Simulation summary

We ran ωB97M-V/C-PCM//B3LYP-D4 on Si–O bond cleavage in Si(OH)F2-OSiH3 (a cluster model of SiO2) by F⁻ in aqueous solution (plus 6 explicit H2O, etchant conc. 1 M, proceeding associatively) (remark: this method missed its lab check) and found that its Gibbs free energy at 25 °C of the fifth transition structure (breaking Si–O bond) referenced to the infinitely separated reactants is 19.5 kJ/mol and its relative Gibbs energy of the post-reaction complex (25 °C, separated reactants as zero) is -15.3 kJ/mol.